Calculated properties

TASK gives an N vacancy with added F near the interface of Al2O3 on GaN(0001) (1.5 Å into the GaN from interface 1, the Ga face, (0001), of GaN against Al2O3) (remark: one site in one model; the same calculation in HSE06 missed its lab check) a transition level above valence band of GaN (+2/0) of 1.89 eV.
HISS gives missing O atom near the interface of a SiO2 film on GaN(1-100) (5.4 Å into the amorphous SiO2 from interface 2, at a site bonded to 2 Si) (remark: one site in one model; a metastable level in HSE06; the same calculation in HSE06 missed its lab check) a transition level above valence band of GaN (+2/+1) of 1.33 eV and a transition level above valence band of GaN (+1/0) of 0.69 eV.
r²SCAN predicts that V_N near the Si3N4/GaN interface on the polar faces of GaN (4.0 Å into the amorphous Si3N4 from interface 2, the N face, (000-1), of GaN against Si3N4, at a site bonded to 3 Si) (remark: one site in one model; a metastable level in HSE06; not converged with the cell's size; the same calculation in HSE06 missed its lab check) has a transition level above valence band of GaN (+3/+2) of 1.74 eV.